Ge(111), with one H on each top Ge atom, etch step (*Ge)SiH2Cl + HCl(g) → *GeH + SiH2Cl2(g) (HCl breaking the last Si-Ge back bond), 1.25 nm² cell by HSE06-D3(BJ)//r2SCAN+rVV10 with a ωB97M-V cluster correction (remark: not checked against measurements) -> adsorption energy ΔE_ads of the unreacted species (more negative = more strongly bound) -0.21 eV, relative energy of the separated products (separated reactants = 0) -0.44 eV, energy of the adsorbed products relative to the separated reactants -0.75 eV, desorption energy E_des of the volatile product 0.31 eV
ZrSiO4 in I41/amd, P on Si's site, net spin 1 μB at charge -2 and 0 μB at charge -3, in a metastable form at charge -3 by HISS (remark: one charge is never the lowest (negative U); a lower electronic state was found; such barriers missed their lab check, and real ones can be far lower) -> classical e⁻ capture barrier (CCD curve crossing, q_initial = -2) 0.19 eV, electron capture barrier from Marcus theory (initial charge state -2) 0.16 eV
the reaction MoO2(acac)2* + H* → MoO2(acac)* + Hacac* on Mo(111), Hacac: acetylacetone (enol), acac: acetylacetonate by RPBE//rev-vdW-DF2 (remark: probably too high; only an estimate, as no saddle converged) -> activation barrier with respect to the separately adsorbed reactants 1.15 eV
Bi diffusion along the Σ5(210)[001] STGB in fcc Cu by r2SCAN (remark: this method missed its lab check) -> ΔE_seg (reference: most stable solute site in bulk Cu, negative = segregation favored) -1.81 eV
hydroxylated (101) face of α-cristobalite SiO2 with 4.9 OH nm⁻² present as single silanols, band of the torsion of OH bonded to Si (the 3rd highest in wavenumber of 3 such; one mode per cell) at the reacting site after the step O-Mo(NMe2)3* → O-MoH(NMe2)2* + MeN=CH2 (earlier: Mo(NMe2)4 binds at O-H and loses NMe2 as HNMe2), in-plane cell area of 1.6 nm² by PBEsol (remark: not checked against measurements; the product may have lower forms; rough, from few k-points) -> infrared band strength per cell, summed over the two in-plane axes 68 km/mol
hydroxyl-covered (0001) plane of α-phase Al2O3 with 15.3 × 10¹⁴ bridging OH groups per cm², ordered monolayer of the aminosilane C15H36N2Si (O-H* + R-SiMe2(NMe2) → O-SiMe2R* + HNMe2, R = 11-aminoundecyl), packing density 3.41 molecules/nm², 2 per supercell by BEEF-vdW on rev-vdW-DF2 geometries (remark: not checked against measurements) -> ΔE_rxn per molecule (vs uncoated surface + gas, negative if favourable) 0.39 eV
single N atom on free-standing 1H-MoS2 (monolayer), O_S substitutional defect on the upper face by RPBE-D3(0) on r2SCAN+rVV10 geometries (remark: r2SCAN+rVV10 missed the one such barrier measured; the atom probably desorbs more easily than it passes; partly strain, at r2SCAN+rVV10's lattice constant) -> penetration barrier from the landing site, approaching from above 1.87 eV, bottom-to-top penetration barrier from the landing site 1.85 eV, barrier to pass through the sheet from its deepest site 1.81 eV
OH/H2O-terminated GaN(0001) (3:1, one adsorbate on each top Ga atom), Si atom (in Cl5Si2; bonded to 3 Cl and Si) of the adsorbed product of the step O-H* + Si2Cl6 → O-Si(SiCl3)Cl2* + HCl (SiCl3 = trichlorosilyl), adsorbed at a surface density of 0.95 × 10¹⁴ per cm² by r2SCAN ΔSCF on r2SCAN+rVV10 geometries (remark: not checked against measurements; the slab has an unscreened polarization field; the surface is metastable, as it has a lower form; the product may have lower forms) -> Si 2p3/2 core-level shift (CLS) from the line of Si with bonds to 3 Cl and to Si in gas-phase Si2Cl6 -1.69 eV, initial-state Si 2p3/2 CLS vs. Si with 3 Cl and one Si as nearest neighbors in Si2Cl6 vapor -0.77 eV, Si 2p3/2 final-state shift vs. Si with 3 Cl and one Si as nearest neighbors in Si2Cl6 vapor -0.92 eV
diamond cubic Si in Fd-3m, Au on Si's site next to Se on Si's site, in its lowest form at each charge by HSE06 (remark: a charge isn't stable at this strain) -> E_v-referenced 0/-1 charge-state transition energy at -2% biaxial strain in the (001) plane, most favourable orientation 0.962 eV, E_v-referenced 0/-1 charge-state transition energy at +2% biaxial strain in the (001) plane, most favourable orientation 0.904 eV
4H-SiC, (Al_Si–C_i) defect complex, most favourable atomic arrangement for each defect charge by HSE06 (remark: not checked against measurements) -> formation enthalpy change ΔH_f of the defect (q = -1, E_F = E_VBM) at -1.5% hydrostatic volumetric strain 312 meV, formation enthalpy change ΔH_f of the defect (q = -1, E_F = E_VBM) at +1.5% hydrostatic volumetric strain -306 meV, E_form(ε_biax = -2%) − E_form(ε_biax = 0), (001) plane, q = -1, E_F = E_V 717 meV, E_form(ε_biax = +2%) − E_form(ε_biax = 0), (001) plane, q = -1, E_F = E_V -949 meV, ΔE_form (-1% strain, uniaxial stress ∥ [100], q = -1, E_F at VBM, most stable orientation) 39 meV, ΔE_form (+1% strain, uniaxial stress ∥ [100], q = -1, E_F at VBM, most stable orientation) -299 meV
amorphous In-Zn oxide (In:Zn = 5:1), O atom (bonded to 3 In and 1 Zn; 2.75 Å from the defect) at interstitial H (charge -1; as H on metal; nearest metals In at 1.9 Å, In at 2.0 Å, In at 2.8 Å, Zn at 3.0 Å and In at 3.2 Å) by r2SCAN (remark: not checked against measurements; a learned potential made the glass; usually not the lowest form at this charge; includes a lasting rearrangement of the glass; without the cell's charged background, about 0.2 eV higher per unit of positive charge; with the core hole its sign may differ) -> O 1s BE shift (initial state only) vs. mean O BE of the defect-free film 0.46 eV, initial-state O 1s core-level binding energy shift relative to the same atom in the defect-free structure -0.13 eV
a Ge dangling bond (backed by two Si and one Ge) with Sb in place of the Ge near the interface of SiO2 on relaxed Si0.5Ge0.5(001), 0.9 Å into the Si0.5Ge0.5 from interface 1 by r2SCAN (remark: one site in one model; one charge is only metastable; the same calculation in HSE06 missed its lab check) -> E_t − E_v (+1/0), Si0.5Ge0.5 -1.61 eV